Simulation summary

Within BEEF-vdW, the (1 0 1) surface of tetragonal Mo4Nb5 [I4/mmm, no. 139] (thickness t = 12.1 Å) is found to have an electron work function of 4.0 eV.